First-principles data

Formula, Symmetry, Method, Remark, Computed Eg [eV]
rhombohedral DyNaS₂, R-3m, HSE06, 4f levels left out, 3.1
monoclinic aluminium hydroxide, Cc, r²SCAN+rVV10, -, 6.3
orthorhombic CoEu₂Si₃, Fmmm, PBE, -, 0.0
Ba5PtTlGe, Fmmm, PBE, -, 0.0